Simulation summary

According to ωB97M-V/SMD//B3LYP-D4, the aqueous cleavage of the Si-O bond of Si(OH)2-O in the ring Si(OH)2O(SiH2O)2 (a cluster model of strained SiO2) by F⁻ with NH4⁺ (3 further explicit waters, etchant at 1 mol/L, its parts already together, associative path) (remark: this method missed its lab check) has a gas-phase electronic contribution to ΔG‡ at 25 °C of -71.5 kJ/mol, an implicit solvation term in ΔG‡ (25 °C) of 49.7 kJ/mol, a ZPE correction to the activation free energy at 25 °C of 11.8 kJ/mol, a thermal enthalpy contribution to ΔG‡ at 25 °C of -1.9 kJ/mol and an entropic contribution (−TΔS‡) to the Gibbs free energy of activation at 25 °C of 58.4 kJ/mol.

At the ωB97M-V/SMD//B3LYP-D4 level, the aqueous-phase reaction of HF, aided by H3O⁺, with the silicon nitride model compound Si(NHSiH3)(OH)2-NHSiH3 to break the Si–N bond (3 extra explicit H2O, [preassociated etchant] = 1 M, associative mechanism) (remark: this method missed its lab check; rough, as its top isn't a saddle; ωB97M-V's Si-N barriers are far below those from measured etch rates) shows a gas-phase electronic contribution to ΔG‡ at 25 °C of 87.4 kJ/mol, an implicit solvation term in ΔG‡ (25 °C) of -35.1 kJ/mol, a ZPE correction to the activation free energy at 25 °C of -15.2 kJ/mol, a thermal enthalpy contribution to ΔG‡ at 25 °C of 2.4 kJ/mol and an entropic contribution (−TΔS‡) to the Gibbs free energy of activation at 25 °C of -7.0 kJ/mol.

According to ωB97M-V/SMD//B3LYP-D4, the aqueous cleavage of the Si-B bond of SiH2(OH)-BH3⁻ (a cluster model of boron-doped silicon) by acid hydrolysis with H3O⁺ (3 further explicit waters, etchant at 1 mol/L, direct path with no adduct) (remark: this method missed its lab check; probably too high, as the hydronium must stay beside the bond) has a gas-phase electronic contribution to ΔG‡ at 25 °C of -430.1 kJ/mol, an implicit solvation term in ΔG‡ (25 °C) of 443.0 kJ/mol, a ZPE correction to the activation free energy at 25 °C of 7.5 kJ/mol, a thermal enthalpy contribution to ΔG‡ at 25 °C of -3.0 kJ/mol and an entropic contribution (−TΔS‡) to the Gibbs free energy of activation at 25 °C of 54.3 kJ/mol.

According to ωB97M-V/SMD//B3LYP-D4, aqueous Si-O bond scission in Si(CH3)(OH)2-OSi(OH)3 (low-k OSG cluster model) by 2 HF (3 extra explicit H2O, [preassociated etchant] = 1 M, associative mechanism) (remark: this method missed its lab check) has a gas-phase electronic contribution to ΔG‡ at 25 °C of 10.5 kJ/mol, an implicit solvation term in ΔG‡ (25 °C) of -16.7 kJ/mol, a ZPE correction to the activation free energy at 25 °C of 15.2 kJ/mol, a thermal enthalpy contribution to ΔG‡ at 25 °C of -2.6 kJ/mol and an entropic contribution (−TΔS‡) to the Gibbs free energy of activation at 25 °C of 60.2 kJ/mol.

At the ωB97M-V/SMD//B3LYP-D4 level, the aqueous cleavage of the Sc-O bond of Sc(OH)F(H2O)-OSc(OH)2(H2O) (a cluster model of Sc2O3) by H2O2 (keeping its O-O bond) (3 further explicit waters, etchant at 1 mol/L, a path on which the metal first binds the new group) (remark: this method missed its lab check; the metal has fewer neighbors than in many solids, so may react far more easily than its film; the metal may hold too few waters; ωB97M-V's barriers on metals are below measured ones; forms with a further bridge, which can be much lower, were left out) shows a gas-phase electronic contribution to ΔG‡ at 25 °C of 26.2 kJ/mol, an implicit solvation term in ΔG‡ (25 °C) of 22.0 kJ/mol, a ZPE correction to the activation free energy at 25 °C of -5.1 kJ/mol, a thermal enthalpy contribution to ΔG‡ at 25 °C of -3.8 kJ/mol and an entropic contribution (−TΔS‡) to the Gibbs free energy of activation at 25 °C of 7.2 kJ/mol.

At the ωB97M-V/SMD//B3LYP-D4 level, Si–As bond rupture of SiF3–AsH2, a Si:As cluster model, by water-solvated OH⁻ (explicit solvation by 3 further H2O, 1 mol dm⁻³ etchant, by an associative mechanism) (remark: this method missed its lab check) shows a gas-phase electronic contribution to ΔG‡ at 25 °C of 51.2 kJ/mol, an implicit solvation term in ΔG‡ (25 °C) of 9.4 kJ/mol, a ZPE correction to the activation free energy at 25 °C of -10.9 kJ/mol, a thermal enthalpy contribution to ΔG‡ at 25 °C of -0.2 kJ/mol and an entropic contribution (−TΔS‡) to the Gibbs free energy of activation at 25 °C of -2.8 kJ/mol.

At the ωB97M-V/SMD//B3LYP-D4 level, the aqueous cleavage of the Si-O bond of SiF3-OSiH3 (a cluster model of SiO2) by F⁻ (2 further explicit waters, etchant at 1 mol/L, associative path) (remark: this method missed its lab check) shows a gas-phase electronic contribution to ΔG‡ at 25 °C of 112.9 kJ/mol, an implicit solvation term in ΔG‡ (25 °C) of -70.8 kJ/mol, a ZPE correction to the activation free energy at 25 °C of -5.8 kJ/mol, a thermal enthalpy contribution to ΔG‡ at 25 °C of -8.4 kJ/mol and an entropic contribution (−TΔS‡) to the Gibbs free energy of activation at 25 °C of 20.9 kJ/mol.

At the ωB97M-V/SMD//B3LYP-D4 level, the aqueous cleavage of the Si-B bond of SiF3-BH3⁻ (a cluster model of boron-doped silicon) by HF2⁻ (3 further explicit waters, etchant at 1 mol/L, associative path) (remark: this method missed its lab check; continuum solvation is poor at so high a charge) shows a gas-phase electronic contribution to ΔG‡ at 25 °C of 306.9 kJ/mol, an implicit solvation term in ΔG‡ (25 °C) of -256.2 kJ/mol, a ZPE correction to the activation free energy at 25 °C of 2.9 kJ/mol, a thermal enthalpy contribution to ΔG‡ at 25 °C of 0.1 kJ/mol and an entropic contribution (−TΔS‡) to the Gibbs free energy of activation at 25 °C of 53.0 kJ/mol.

At the ωB97M-V/SMD//B3LYP-D4 level, the Si-O bond-breaking step in the acid hydrolysis of borosilicate glass by aqueous H3O⁺ (cluster model SiF3-OB(OH)2) (explicit solvation by 3 further H2O, 1 mol dm⁻³ etchant, by an associative mechanism) (remark: this method missed its lab check; probably too high, as the hydronium must stay beside the bond) shows a gas-phase electronic contribution to ΔG‡ at 25 °C of 47.7 kJ/mol, an implicit solvation term in ΔG‡ (25 °C) of -63.7 kJ/mol, a ZPE correction to the activation free energy at 25 °C of 9.7 kJ/mol, a thermal enthalpy contribution to ΔG‡ at 25 °C of -9.1 kJ/mol and an entropic contribution (−TΔS‡) to the Gibbs free energy of activation at 25 °C of 73.5 kJ/mol.

At the ωB97M-V/SMD//B3LYP-D4 level, the aqueous cleavage of the Ge-H bond of GeH2(SiH3)-H (a cluster model of SiGe) by NH2O⁻ (3 further explicit waters, etchant at 1 mol/L, associative path) (remark: this method missed its lab check; ωB97M-V's barriers for Ge and SiGe are far above those from measured etch rates) shows a gas-phase electronic contribution to ΔG‡ at 25 °C of 50.2 kJ/mol, an implicit solvation term in ΔG‡ (25 °C) of 26.7 kJ/mol, a ZPE correction to the activation free energy at 25 °C of -3.8 kJ/mol, a thermal enthalpy contribution to ΔG‡ at 25 °C of 0.3 kJ/mol and an entropic contribution (−TΔS‡) to the Gibbs free energy of activation at 25 °C of 49.3 kJ/mol.

According to ωB97M-V/SMD//B3LYP-D4, the aqueous cleavage of the Si-N bond of Si(CH3)(OH)2-NHSiH3 (a cluster model of SiCN) by two HF (3 further explicit waters, etchant at 1 mol/L, its parts already together, associative path) (remark: this method missed its lab check; ωB97M-V's Si-N barriers are far below those from measured etch rates) has a gas-phase electronic contribution to ΔG‡ at 25 °C of -11.5 kJ/mol, an implicit solvation term in ΔG‡ (25 °C) of -17.0 kJ/mol, a ZPE correction to the activation free energy at 25 °C of 12.1 kJ/mol, a thermal enthalpy contribution to ΔG‡ at 25 °C of -0.2 kJ/mol and an entropic contribution (−TΔS‡) to the Gibbs free energy of activation at 25 °C of 55.4 kJ/mol.

At the ωB97M-V/SMD//B3LYP-D4 level, the aqueous cleavage of the Si-Si bond of SiH2F-SiH3 (a cluster model of silicon) by water (helped by NH3) (3 further explicit waters, etchant at 1 mol/L, associative path) (remark: this method missed its lab check) shows a gas-phase electronic contribution to ΔG‡ at 25 °C of -13.1 kJ/mol, an implicit solvation term in ΔG‡ (25 °C) of -0.5 kJ/mol, a ZPE correction to the activation free energy at 25 °C of 0.8 kJ/mol, a thermal enthalpy contribution to ΔG‡ at 25 °C of -3.0 kJ/mol and an entropic contribution (−TΔS‡) to the Gibbs free energy of activation at 25 °C of 56.4 kJ/mol.